Simulation summary

r2SCAN+rVV10//rev-vdW-DF2 run on cyclo[C(CHC)CHCHCHCHCH]_ad + O_ad → cyclo[C(CHC)CHCCHCHCH]_ad + OH_ad on the (0001) surface of Ru (remark: the same calculation in rev-vdW-DF2 missed its lab check) finished: barrier height from the separately adsorbed reactants = 1.88 eV